Within r²SCAN+U, BiCoTeO6 [#163] is found to have a static dielectric constant of 21.